First-principles data

When Ni4AgSb [C2/m, No. 12] is calculated with GGA-PBEsol, the density of states within about 0.2 eV of the Fermi level is 0.849 states/eV per atom. When Zr2InN MAX phase (-0.75% uniaxial strain along [0001]) is calculated with GGA-PBEsol, the density of states within about 0.2 eV of the Fermi level is 0.412 states/eV per atom, the energy relative to the unstrained cell is 0.516 meV/atom and the uniaxial stress, positive in tension is -1.268 GPa. When BaIn4Bi2 [C2/m, No. 12] is calculated with N12, the density of states within about 0.2 eV of the Fermi level is 0.519 states/eV per atom. We ran r²SCAN-L on Heusler TiCu2Al (+1% biaxial strain in the (110) plane) and found that its density of states within about 0.2 eV of the Fermi level is 0.432 states/eV per atom, its mean Fermi velocity is 4.882 10⁵ m/s, its energy relative to the unstrained cell is 2.114 meV/atom and its mean in-plane stress, positive in tension is 2.687 GPa. We ran LDA on Nb4Ta3Mo2 [P-3m1, No. 164] (on the lattice of Nb4W3Mo2) and found that its density of states within about 0.2 eV of the Fermi level is 1.008 states/eV per atom. We ran HISS on PtRh2 [Cmcm, No. 63] and found that its density of states within about 0.2 eV of the Fermi level is 0.995 states/eV per atom. We ran LDA on Hf2PdN [R-3m, No. 166] and found that its density of states within about 0.2 eV of the Fermi level is 0.548 states/eV per atom and its mean Fermi velocity is 3.924 10⁵ m/s. We ran GGA-PBEsol on Nb3Co2In3 [P-62m, No. 189] and found that its density of states within about 0.2 eV of the Fermi level is 0.544 states/eV per atom, its spin polarisation near the Fermi level is -10.56 %, its shear modulus (Hill average) is 72.29 GPa, its Young's modulus (Hill average) is 188.2 GPa, its elastic constant C11 is 256.8 GPa and its elastic constant C12 is 105.9 GPa. When YPb2 [Cmcm, No. 63] (+0.75% biaxial strain in the (100) plane) is calculated with r²SCAN, the density of states within about 0.2 eV of the Fermi level is 0.437 states/eV per atom. When TiW2 [Cmme] is calculated with r²SCAN, the density of states within about 0.2 eV of the Fermi level is 1.003 states/eV per atom, the Drude plasma energy (mean over directions) is 5.032 eV and the resistivity times mean free path, ρλ (mean over directions) is 9.062 10⁻¹⁶ Ω m². We ran r²SCAN+rVV10 on HfVS2Te2 [P-3m1, No. 164] (on the lattice of HfSnS2Te2) and found that its density of states within about 0.2 eV of the Fermi level is 0.668 states/eV per atom, its spin polarisation near the Fermi level is 84.04 % and its largest spin moment on one atom is 1.700 μB. We ran LAK on Pt2Ge [I4/mmm, No. 139] and found that its density of states within about 0.2 eV of the Fermi level is 0.256 states/eV per atom and its mean Fermi velocity is 10.87 10⁵ m/s.